Compound, Space group, System, Method, Bulk modulus [GPa], measured
Fe6CoPt, P4/mmm, -, EAM (force field), 210, -
cubic Co₄Ti₃Al, "Im3̄m, #229", -, MACE-MPA-0 (machine-learned potential), 165, -
tetragonal BaCdBiF, "P4/nmm, #129", -, PET-MAD-S 1.6 (machine-learned potential), 35, -
W2MoSi6, C222, -, PBEsol, 230, -
rhombohedral CsRbPtCl₃Br₃, "R3m, #160", -, r2SCAN, 13, -
trigonal Al₃PAs₂, "P3m1, #156", on the lattice of Ga3PAs2, PBEsol, 81, -
rhombohedral Mo₃Fe₃Ga₂, "R3̄m, #166", -, MACE-MPA-0 (machine-learned potential), 190, -
Pd, Fm-3m, -, PBE, 169, bulk modulus = 180.8 GPa (fcc)
cubic NbO₂, "Pa3̄, #205", -, PBEsol, 271, "NbO2 (tetragonal, I41/a): bulk modulus = 235.8 GPa (298 K, adiabatic, Hill average from single-crystal constants, ultrasonic pulse)"
tetragonal CoAgAl₂, "P4/mmm, #123", -, PBEsol, 138, -
tetragonal TaTiRu₂, "P4/mmm, #123", -, MACE-MPA-0 (machine-learned potential), 225, -
zinc-blende GaP, -, -, PBE, 77, bulk modulus = 89 GPa (cubic)
Ti12In2TlSn, P-6m2, -, MACE-MPA-0 (machine-learned potential), 111, -
tetragonal Ga₂NP, "P4̄m2, #115", -, LDA, 128, -
half-Heusler VRuSb, F-43m, -, LDA+SOC, 189, -
cubic CaMgGe, "F4̄3m, #216", -, PBE+D3, 40, -